Calculated properties

Al2 Ba1 Si2(001) surface in Pnma
functional: r²SCAN
r2SCAN molecular adsorption energy of NH₃: -0.68 eV

ZrAuGa2 in P4/mmm
functional: r²SCAN
calculated density: 10.17 g/cm³
energy above the lowest-energy combination of other phases: 1 meV per atom
energy of cohesion: 4.25 eV/atom
density of states at the Fermi level: 0.33 per eV per atom

melilite-type Y₂Be₂GeO₇
functional: an optimally tuned hybrid with spin-orbit coupling
theoretical band gap: 7.56 eV

Pd1 Pt15 Se16 in Fmmm
functional: HSE06
theoretical band gap: 0.81 eV